First-principles data

gas-phase reaction cyclo[CH(CH2CH3)CH2CH2CH2CH2] → cyclo[CH2CH2CH2CH2CH] + C2H5 | CCSD(T)//PBE0-D3(BJ) | Δ<sub>r</sub>H(298 K) 354.3 kJ mol⁻¹